Simulation summary

* Cd12S10TeSe in P1: BLYP+D3 mean atomic volume 27 Å^3/atom